Computed values

## VNi (No. 123)
DFT (PBE) results
formation energy per atom: -0.19 eV/atom

## Cs4BiCl (No. 123)
r2SCAN+rVV10 results
formation energy per atom: -1.05 eV/atom

## KMg(CO3)(HCO3)·H2O (No. 1)
DFT (r2SCAN) results
formation energy per atom: -1.67 eV/atom

## Cs3Cu3P2 (No. 166)
DFT (r2SCAN) results
formation energy per atom: -0.39 eV/atom

## C7H12N2Cl2 (Cmcm)
HSE06+D3 results
formation energy per atom: -0.19 eV/atom

## Cs7Na5Ce4F24 (No. 160)
r2SCAN+U results
formation energy per atom: -3.54 eV/atom

## Fe3Ir4Be (No. 164)
DFT (r2SCAN) results
formation energy per atom: -0.27 eV/atom

## PaOs (Cmcm)
DFT (r2SCAN) results
formation energy per atom: -0.49 eV/atom